Computed values

crystal & symmetry & system & functional & result \\
\hline
tetragonal ordered Si$_{0.1}$Ge$_{0.9}$ & I-4m2 & - & HSE & calculated direct band gap 0.961 eV; reciprocal of the direction-averaged inverse hole effective mass 0.093 m_0 \\
TiSn3S8 & R-3m & - & WC & calculated direct band gap 0.567 eV \\
AgHg2InS4 & I-42m & +2% uniaxial strain along [001] & r2SCAN+SOC & calculated direct band gap 0.244 eV \\
rhombohedral Ba$_{2}$LaTaO$_{6}$ & R-3 & under biaxial strain of +1.2% in the (10-10) plane & B1WC & calculated direct band gap 5.049 eV \\